DFT results

Within r²SCAN+rVV10, CdAsBr (P2₁/m) is found to have a me* of 0.26 m₀.

Within r²SCAN+U+rVV10, FeH10C8O12 (P-1) is found to have a me* of 3.30 m₀.

Within r²SCAN, WZrLi₂N₄ (Pmn2₁) is found to have a me* of 1.20 m₀.

PaKOS₂ (P4/mmm) was studied in r²SCAN, where its me* equals 4.40 m₀.

Within r²SCAN, Dy3CuSiSe7 (P63) is found to have a me* of 0.74 m₀.

Within r²SCAN, YTaP₂O₁₂S (Cc) is found to have a me* of 5.20 m₀.

Na2Ca2F7 (P-4m2) was studied in r²SCAN, where its me* equals 1.70 m₀.

Within r²SCAN+U, NaBiMnF6 (P-31c) is found to have a me* of 0.90 m₀.

SnRb₂Cl₄F₂ (C2/m) was studied in r²SCAN+rVV10, where its me* equals 0.90 m₀.

Within r²SCAN, YScO3 (Imma) is found to have a me* of 0.81 m₀.

Pu₃MgTl₂O₁₂ (C2/m) was studied in r²SCAN, where its me* equals 8.10 m₀.

Within r²SCAN, Ba3Ga4O9 (P-1) is found to have a me* of 0.39 m₀.

Rb₂Sb₄S₇ (P-1) was studied in r²SCAN+rVV10, where its me* equals 1.30 m₀.

Within r²SCAN, CrBeTlS₃ (Cmcm) is found to have a me* of 1.10 m₀.

Within r²SCAN+rVV10, ordered CsI₀.₇₅Br₀.₂₅ (Cmmm) is found to have a me* of 0.37 m₀.

ordered Cs₀.₅K₀.₅VCl₄ (R-3) was studied in r²SCAN+U+rVV10, where its me* equals 18.00 m₀.

Within r²SCAN+rVV10, C₁₆H₁₈N₂ (P-1) is found to have a me* of 3.20 m₀.

Cr2ZrO8 (Pmn21) was studied in r²SCAN, where its me* equals 2.60 m₀.

LiYP4O12 (C2/c) was studied in r²SCAN, where its me* equals 0.55 m₀.

Within r²SCAN+U+rVV10, MnTl₃NaCl₆ (R-3c) is found to have a me* of 1.10 m₀.

Cu₇LaO₁₂ (Im-3) was studied in r²SCAN, where its me* equals 1.60 m₀.

Within r²SCAN+U+rVV10, Mn₂Tl₃Br₂Cl₅ (I4/mmm) is found to have a me* of 0.58 m₀.

Within r²SCAN+rVV10, C5H5N3O (P21/c) is found to have a me* of 1.50 m₀.

CoCuK₂Cl₆ (P-1) was studied in r²SCAN+U, where its me* equals 2.20 m₀.